PBEsol+DMFT predicts that a neutral Sc antisite on the Zr site in Sc<sub>3</sub>Zr<sub>3</sub>FeBi<sub>2</sub> (No. 189) (27-atom cell) (remark: doubtful: the cells may differ in a second way, such as a distortion that only some of them made, so their differences needn't come from the stated change) has a maximum long-time d-shell magnetic moment in the paramagnetic phase of 0.236 μ_B and a maximum instantaneous local moment of a d shell of 1.782 μ_B.

PET-OMAD-S (machine-learned potential) predicts that CdSn<sub>4</sub>Te<sub>5</sub> (No. 79) (remark: without LO-TO splitting) has a highest phonon wavenumber at q = 0 (without LO–TO splitting) of 111 cm^-1.

hybrid DFT (HSE06) predicts that an Al-for-Mg substitution (next to 4 Ag and 4 Mg) in Mg<sub>2</sub>LaAg (No. 216) (1 in 16) has an average DOS within approximately ±0.4 eV of the Fermi level of 0.427 states/eV per atom.

rMS-RPBEl predicts that a Bi-for-In substitution in Co<sub>4</sub>InSe<sub>8</sub> (No. 216) (1 in 4) (remark: doubtful: it includes the strain energy of another functional's geometry) has a substitutional energy of 1.10 eV.